{"compound": "a single Mo adatom on Ru(10-10)", "method": "RPBE", "remark": "the same calculation in r2SCAN+rVV10 missed its lab check on barriers; the program warned about an electronic state; the slab's magnetism may be an artefact", "barrier for exchange with a surface atom [eV]": 1.494}